cubic GaAuHf (space group F-43m), 197Au nuclear gamma resonance (NGR) spectrum by r2SCAN -> quadrupolar splitting for Au 0.00 mm/s
cubic AlAuCuSc (space group F-43m), 197Au nuclear gamma resonance (NGR) spectrum by r2SCAN -> quadrupolar splitting for Au 0.00 mm/s
cubic GaAuLi2 (space group F-43m), 197Au nuclear gamma resonance (NGR) spectrum by r2SCAN -> quadrupolar splitting for Au 0.00 mm/s
NdCu4Au (space group F-43m), 197Au Mössbauer spectrum by r2SCAN -> quadrupolar splitting for Au 0.00 mm/s
cubic Bi2Au (space group Fm-3m), 197Au nuclear gamma resonance (NGR) spectrum by r2SCAN+rVV10 -> quadrupolar splitting for Au 0.00 mm/s
cubic AuPtNb6 (space group Pm-3), 197Au nuclear gamma resonance (NGR) spectrum by r2SCAN -> quadrupolar splitting for Au 0.00 mm/s
cubic SnAuRhNi (space group F-43m), 197Au nuclear gamma resonance (NGR) spectrum by r2SCAN -> quadrupolar splitting for Au 0.00 mm/s
CaPdAuSn (space group F-43m), 197Au Mössbauer spectrum by r2SCAN -> quadrupolar splitting for Au 0.00 mm/s
cubic Au2MgLu (space group Fm-3m), 197Au nuclear gamma resonance (NGR) spectrum by r2SCAN -> quadrupolar splitting for Au 0.00 mm/s
cubic AuCa2Sb (space group Fm-3m), 197Au nuclear gamma resonance (NGR) spectrum by r2SCAN+rVV10 -> quadrupolar splitting for Au 0.00 mm/s
RhPtAuIn (space group F-43m), 197Au Mössbauer spectrum by r2SCAN -> quadrupolar splitting for Au 0.00 mm/s
cubic ZnAuMg2 (space group Fm-3m), 197Au nuclear gamma resonance (NGR) spectrum by r2SCAN -> quadrupolar splitting for Au 0.00 mm/s
cubic GaAuMg (space group F-43m), 197Au nuclear gamma resonance (NGR) spectrum by r2SCAN -> quadrupolar splitting for Au 0.00 mm/s
cubic SnAuScCa (space group F-43m), 197Au nuclear gamma resonance (NGR) spectrum by r2SCAN -> quadrupolar splitting for Au 0.00 mm/s
cubic AuRhZr6 (space group Pm-3), 197Au nuclear gamma resonance (NGR) spectrum by r2SCAN -> quadrupolar splitting for Au 0.00 mm/s
Ba2PdAu (space group Fm-3m), 197Au Mössbauer spectrum by r2SCAN -> quadrupolar splitting for Au 0.00 mm/s
ZrPtAuZn (space group F-43m), 197Au Mössbauer spectrum by r2SCAN -> quadrupolar splitting for Au 0.00 mm/s
cubic AuHo (space group Pm-3m), 197Au nuclear gamma resonance (NGR) spectrum by r2SCAN -> quadrupolar splitting for Au 0.00 mm/s
cubic AuTi3H3 (space group Pm-3n), 197Au nuclear gamma resonance (NGR) spectrum by r2SCAN -> quadrupolar splitting for Au 0.00 mm/s
cubic AlZnAuPd (space group F-43m), 197Au nuclear gamma resonance (NGR) spectrum by r2SCAN -> quadrupolar splitting for Au 0.00 mm/s
half-Heusler AuMnSb, 197Au nuclear gamma resonance (NGR) spectrum by r2SCAN -> quadrupolar splitting for Au 0.00 mm/s
cubic Rh2AuSe4 (space group Fd-3m), 197Au nuclear gamma resonance (NGR) spectrum by r2SCAN -> quadrupolar splitting for Au 0.00 mm/s
cubic GaZnAu (space group F-43m), 197Au nuclear gamma resonance (NGR) spectrum by r2SCAN -> quadrupolar splitting for Au 0.00 mm/s
cubic Au2LaCa (space group Fm-3m), 197Au nuclear gamma resonance (NGR) spectrum by r2SCAN -> quadrupolar splitting for Au 0.00 mm/s
Ca4Au (space group Pm-3m), 197Au Mössbauer spectrum by r2SCAN -> quadrupolar splitting for Au 0.00 mm/s
cubic AuSrBaAs (space group F-43m), 197Au nuclear gamma resonance (NGR) spectrum by r2SCAN+rVV10 -> quadrupolar splitting for Au 0.00 mm/s
cubic AuLuBa2O6 (space group Fm-3m), 197Au nuclear gamma resonance (NGR) spectrum by r2SCAN -> quadrupolar splitting for Au 0.00 mm/s
YbAu (space group Pm-3m), 197Au Mössbauer spectrum by r2SCAN -> quadrupolar splitting for Au 0.00 mm/s
Ca2PtAu (space group Fm-3m), 197Au Mössbauer spectrum by r2SCAN -> quadrupolar splitting for Au 0.00 mm/s
cubic AuAg4La (space group F-43m), 197Au nuclear gamma resonance (NGR) spectrum by r2SCAN -> quadrupolar splitting for Au 0.00 mm/s
Y2IrAu (space group Fm-3m), 197Au Mössbauer spectrum by r2SCAN -> quadrupolar splitting for Au 0.00 mm/s
Sc2AuIn (space group Fm-3m), 197Au Mössbauer spectrum by r2SCAN -> quadrupolar splitting for Au 0.00 mm/s